{"compound": "Ag(111) slab, initially bare, with H surface coverage of 6.9 atoms per square nanometre", "system": "0.86 nm² cell", "method": "r²SCAN+rVV10", "remark": "from a provisional projection", "average back-bond ICOHP to Ag before surface modification (bonds that stay intact, surface Ag that receives 2 added H) [eV]": -0.62, "final-state average ICOHP of the unbroken back bonds to Ag of surface Ag atoms having 2 added H neighbors [eV]": -0.53}